Calculations on the band of the Si-N stretch of NH2 bonded to Si (mixed with the motion of the slab's own bonds; rock of NH2 bonded to Si; 2 modes per cell) at the reacting site before the step N-H* + HfCl4 → N-HfCl3* + HCl on α-cristobalite SiO2(101) with 4.9 NH2 per nm² (1.6 nm² cell) with rev-vdW-DF2 (remark: one of several forms of this termination) yield an avg. bond length (stretching bonds) of 1.719 angstrom.

Calculations on the band of the Ge-H stretch of GeH bonded to Ge and Si (one mode per cell) at the reacting site after the step GeH3* → GeH* + H2(g) (at the two atoms of one dimer (Ge-GeH3 and Ge-H)) on otherwise H-covered Si(001)-2×1 (2.4 nm² cell) with DFT-PBEsol (remark: the product may have lower forms) yield an avg. bond length (stretching bonds) of 1.624 angstrom.